Mg1 O2 Zn1 in P-6m2, uniaxial [1-100] strain of +2.4%, laterally clamped by r2SCAN (remark: doubtful: two programs disagree under PBEsol) -> theoretical band gap E_g 1.69 eV [experiment: Mg0.5Zn0.5O (alloy): band gap = 4.5 eV (film, metastable solid solution)]
MoZn4 in Im-3m by LDA -> E_f 0.74 eV atom⁻¹
Z-phase TaCrN by MACE-MPA-0 (machine-learned potential) -> elastic tensor component C44 108.1 GPa, Poisson's ratio (Voigt–Reuss–Hill average) 0.301, polycrystalline longitudinal sound velocity 5.929 km/s, transverse elastic wave velocity in the polycrystal 3.161 km/s, θ_D from the mean sound velocity 470.5 K
Ti in P6/mmm by PBEsol (remark: without LO-TO splitting) -> highest phonon wavenumber at q = 0 (without LO–TO splitting) 224 cm^-1
Co1 Rh4 in C2/m by r2SCAN -> net magnetic moment μ 0.49 μ_B/atom
Ba1 Pt1 S1 in P63/mmc by r2SCAN -> crystallographic density D_x 8.513 g/cc, mean nearest-neighbour distance 2.772 Å, length of lattice vector a 4.324 Å, unit-cell edge length c 8.782 Å, ⟨d_NN⟩ (S site, 3-fold coordination) 2.496 Å
B2 Ga1 Lu1 O6 in R-3 by PBEsol -> directionally averaged long-wavelength refractive index 1.904, extraordinary minus ordinary refractive index -0.099
K3 Na1 Se4 Zr1 in P-43m by r²SCAN0 -> theoretical band gap E_g 3.67 eV